bare Si(111), with adatoms and rest atoms (2×2), surface Si atom (bonded to 3 Si; 0.7 Å below the surface's top heavy atom; one of 3 alike)
functional: HSE06 ΔSCF on r2SCAN+rVV10 geometries
remark: the real surface's full reconstruction is left out
Si 2p3/2 core ionization energy (vacuum-level reference, calibrated using one measured peak): 103.20 eV
XPS chemical shift of Si 2p3/2 from the substrate component: -0.91 eV

dried amorphous SiO2 surface with strained, exposed Si and a free OH density of 1.4 nm⁻², Si atom (in C8H11O2Si; bonded to 2 O and C, and to O of the surface) of reacted SiPh(OMe)3 (split into C8H11O2Si (on O) and CH3O (on Si)), coverage = 0.69/nm2
functional: PBEsol ΔSCF on r2SCAN+rVV10 geometries
remark: its lab check passed, but had no case like this; one small patch, and a learned potential made the glass; the surface is metastable, as it has a lower form; other products may be lower
E_B(Si 2p3/2) (adsorbate-free surface E_vac = 0, calibrated to one experimental line): 106.64 eV
XPS chemical shift of Si 2p3/2 from the substrate component: -1.93 eV